r²SCAN+rVV10 predicts that CsEu2F7 [C2/m] has a density of 5.18 g/cm³, an energy above competing phases of 40 meV/atom and a cohesive energy of 5.00 eV/atom.

r²SCAN+rVV10 gives monoclinic ZnTi2GeS6 [Pm, #6] a volume of 19.9 Å³/atom.

r²SCAN+U predicts that cubic Mg3VO4 [I4132, #214] has a shear modulus of 127 GPa and a Young's modulus of 306 GPa.

r2SCAN gives CaMnSn [P-62m] a largest atomic moment of 4.32 μB, a magnetisation of 0.00 T, a size of the spin polarisation at Fermi level of 0.00 % and a lead of parallel spins over the best other order of -115 meV per magnetic atom.

r2SCAN gives β-silver gallium oxide a density of 6.39 g/cm³ and a cohesive energy of 4.18 eV/atom.

r2SCAN gives monoclinic Y2Mg2RhIr4Zn3 [Pm, #6] a bulk modulus of 153 GPa.

r²SCAN+rVV10 gives tetragonal Li3CuTe2(001) surface [P-4m2, #115] a surface energy of 0.42 J/m2.

HSE06 gives tetragonal SrBeI4 [I41/a, #88] a calculated band gap of 4.14 eV.

r2SCAN predicts that orthorhombic W2NiC2 [Pmm2, #25] (remark: the magnetic order is undecided) has a magnetic moment of 0.06 μB/atom.

r2SCAN gives K2Ba2SCl4 [P21/c] a volume of 30.5 Å³/atom.

r²SCAN+rVV10 gives hexagonal molybdenum monoarsenide (MoAs) [P-6m2, #187] a density of 8.86 g/cm³, a cohesive energy of 4.83 eV/atom and a states at Fermi level of 0.409 per eV per atom.

r2SCAN gives tetragonal TaCoRu2 [P4/mmm, #123] a bulk modulus of 253 GPa.